Task: estimate the DFT (LDA) result for the (001) surface of Ta2W3Si10 in C2/m (10.2 Å film).
Answer: work function 4.37 eV

Task: estimate the DFT-HSE06 result for an orthorhombic MoRh2(001) slab in Pnma (4.1-Å-thick slab).
Answer: work function 4.02 eV

Q: What does DFT-PBEsol give for an orthorhombic Nb8Ge(010) slab in Fmmm (9.7-Å-thick slab)?
A: The work function is 4.08 eV.

Q: What does HSEsol give for a rhombohedral Fe5Al2(0001) slab in R-3m (11.6-Å-thick slab)?
A: The work function is 3.85 eV.

Task: estimate the DFT-PBEsol result for the (110) surface of RuNi2Cu in P4/mmm (3.6 Å film).
Answer: work function 5.03 eV

Task: estimate the DFT (LDA) result for the (001) surface of AgInBi in Immm (11.7 Å film).
Answer: work function 4.58 eV

Task: estimate the DFT-r2SCAN result for a tetragonal Ti2Nb(001) slab in I4/mmm (8.7-Å-thick slab).
Answer: work function 3.35 eV

Task: estimate the r2SCAN+rVV10 result for a tetragonal Ru3Ir2NiAl2(110) slab in P4/mmm (7.7-Å-thick slab).
Answer: work function 5.13 eV

Q: What does DFT (LDA) give for the (110) surface of MgTaRu2 in Fm-3m (4.4 Å film)?
A: The work function is 4.67 eV.

Task: estimate the r2SCAN+SOC result for a tetragonal Co4Zn(110) slab in I4/m (3.9-Å-thick slab).
Answer: work function 4.56 eV

Task: estimate the vdW-DF2 result for a tetragonal Nb5W4Mo(110) slab in P4/mmm (4.5-Å-thick slab).
Answer: work function 4.67 eV

Task: estimate the DFT-PBEsol result for a 2D form of HfTaS2TeSe.
Answer: work function 4.83 eV